Calculated properties

Task: estimate the r2SCAN meta-GGA result for Mg$_4$ZnO$_5$ [C2/m, No. 12].
Answer: unit-cell parameter a 9.876 Å, lattice parameter b 2.980 Å, c lattice constant 7.295 Å, ρ$_{calc}$ 4.313 g cm⁻³, mean distance to the closest neighbouring atom 2.097 Å and interaxial angle β in the conventional cell 119.5 deg